Computed values

AgMnBi in P4/nmm / DFT-PBEsol / V/N 22 Å^3/atom